DFT results

CoNi7 (#187), neutral point defect B_i, 24-atom simulation cell; r2SCAN; largest shift of a host atom 0.160 Å
half-Heusler LuPtSb (110) surface, film thickness 11.4 Å; PBEsol; work function 3.87 eV
HfZrNb2Se6Te2 (#6); revTPSS; density of states within about 0.4 eV of the Fermi level 0.499 states/eV per atom
MnHfF6 (10-10) surface (#148), film thickness 6.7 Å; HSE06; largest spin moment on one atom 4.490 μB
Pd2Sn4Sb (#166), neutral point defect Sb_Pd, 28-atom simulation cell; OFR2; density of states within about 0.4 eV of the Fermi level 0.430 states/eV per atom
rock-salt zirconium monocarbide (#225), point defect Co_Zr, 1 out of 16; PBEsol; density of states within about 0.4 eV of the Fermi level 0.288 states/eV per atom
MgY4Ga3 (#123), point defect Zn_Mg, 1 out of 4; r2SCAN; density of states within about 0.4 eV of the Fermi level 0.500 states/eV per atom
Ba3Ru2NiO9 (P-3m1); LDA (remark: not the ground state); density of states within about 0.4 eV of the Fermi level 1.000 states/eV per atom; largest spin moment on one atom 0.001 μB